First-principles data

one O atom on free-standing graphene with a Stone-Wales defect by r2SCAN+rVV10 (remark: bonds of the sheet break open; only between two bound sites, not for getting free) -> zero-point correction to the barrier to pass through the sheet from where it lands 0.00 eV
one Se atom on free-standing graphene with a divacancy whose 4 rim atoms each carry one H by r2SCAN+rVV10 (remark: the atom probably desorbs more easily than it passes) -> zero-point correction to the barrier to pass through the sheet from where it lands 0.01 eV